Task: estimate the r2SCAN on r2SCAN+rVV10 geometries result for a surface Zr atom (bonded to 6 O, and to C of the adsorbate; 1.5 Å below the adsorbate-free surface's top heavy atom) beside intact adsorbed HfCp(NMe2)3 on bare monoclinic-phase ZrO2 (-111) substrate (coverage 0.75 per nm²).
Answer: ground-state Bader charge of Zr 2.61 e and Bader charge on core-ionised Zr, counting the hole's positive charge 2.64 e